First-principles data

r2SCAN+rVV10 predicts that amorphous ZrO2-doped SiO2 (20 mol% ZrO2) (remark: a learned potential made the glass; the cells have voids; this method failed its lab check; its conductivities tend to be low) has a κAF at 600 K of 0.926 W m-1 K-1. r2SCAN+rVV10 gives amorphous Al70Si30 oxide (remark: a learned potential made the glass; this method failed its lab check; its conductivities tend to be low) a κAF at 100 K of 0.515 W m-1 K-1, a κAF at 150 K of 0.787 W m-1 K-1, a κAF at 200 K of 0.992 W m-1 K-1, a κAF at 250 K of 1.14 W m-1 K-1, a κAF at 400 K of 1.40 W m-1 K-1 and a κAF at 500 K of 1.48 W m-1 K-1. r2SCAN+rVV10 gives amorphous Ga2O3-SnO2-ZnO-ZrO2 (molar ratio 19:35.7:25:20.2) (remark: a learned potential made the glass; this method failed its lab check; its conductivities tend to be low) a κAF at 100 K of 0.463 W m-1 K-1, a κAF at 150 K of 0.624 W m-1 K-1, a κAF at 200 K of 0.735 W m-1 K-1, a κAF at 250 K of 0.813 W m-1 K-1, a κAF at 400 K of 0.934 W m-1 K-1 and a κAF at 500 K of 0.971 W m-1 K-1. r2SCAN+rVV10 predicts that amorphous Te42Ge29Si21Se8 (remark: a learned potential made the glass; this method failed its lab check; its conductivities tend to be low) has a κAF at 100 K of 0.129 W m-1 K-1, a κAF at 150 K of 0.136 W m-1 K-1, a κAF at 200 K of 0.139 W m-1 K-1, a κAF at 250 K of 0.140 W m-1 K-1, a κAF at 400 K of 0.142 W m-1 K-1 and a κAF at 500 K of 0.142 W m-1 K-1.